Simulation summary

crystal; space group; system; theory; result; lab value
ordered AgGaTe1.5S0.5; C2; -; r²SCAN+rVV10; volume 27.6 Å³ per atom; -
ThMnCu4; F-43m; -; r2SCAN; magnetic moment 0.00 μB per atom; -
ZrTl; Cmcm; (112) surface; r2SCAN; work function 3.93 eV; -
B8 Er5 Rh2; Immm; -; r2SCAN; formation energy -0.65 eV per atom; -
Pt9As8; Fm-3m; (111) surface; r²SCAN+rVV10; work function 4.81 eV; -
Al16 Ga7 In8 O48 Rh1; P2; -; HSE06; magnetic moment 0.00 μB per atom; -
CaZnSi; P63/mmc; -; r2SCAN; "density 3.51 g/cm³; energy above competing phases -53 meV/atom; cohesive energy 3.27 eV/atom; states at Fermi level 0.14 per eV per atom"; -
Y3InAs2Te2; R-3m; -; r2SCAN; "shear modulus 36 GPa; Young's modulus 86 GPa"; -
orthorhombic vanadium(V) oxide; Pmmn; neutral O vacancy, O-rich; r2SCAN; formation energy 2.01 eV; -
zinc selenide (ZnSe); Pbam; -; r²SCAN+rVV10; bulk modulus 64 GPa; ZnSe (F-43m): bulk modulus = 64.57 GPa
Be3 Nb1 Rh4 (112) surface; P4/mmm; -; RPA, on RPBE's structures; adsorption energy of CO in the RPA -1.51 eV; -
Co3 La1; Pnma; -; r2SCAN; "largest atomic moment 1.84 μB; magnetisation 0.74 T; size of the spin polarisation at Fermi level 38 %; lead of parallel spins over the best other order 68 meV per magnetic atom"; -